Calculated properties

Formula & Symmetry & System & Functional & Computed bandgap energy [eV] & lab value \\
\hline
Ga₄SeS₃ & - & two-dimensional crystal, +1.6% in-plane uniaxial strain perpendicular to the shortest lattice vector & HSE06@PBE & 3.0 & - \\
cubic perovskite AlLaO₃ & - & - & GW (G0W0@PBE) & 4.7 & AlLaO3 (perovskite, R-3c): band gap = 5.6 eV \\
TiSi₅N₈ & R3̄m, no. 166 & - & DFT-HSE06 & 2.3 & - \\
WNbO₄ & Cmmm, no. 65 & -2.4% uniaxial deformation along [100] & DFT-PBEsol & 0.0 & - \\
Zr₂BiKO₆ & Pmm2, no. 25 & +3.6% uniaxial deformation along [010] & PBE0@PBE & 5.3 & - \\
Ni₂SiAl & P4/mmm, no. 123 & - & LDA (VWN) & 0.0 & - \\
WSO₆ & P4mm, no. 99 & - & DFT-HSE06 & 2.8 & - \\
BiSbS₃ & - & two-dimensional crystal, cell parameters taken from BiSbSe₃ & WC & 0.5 & - \\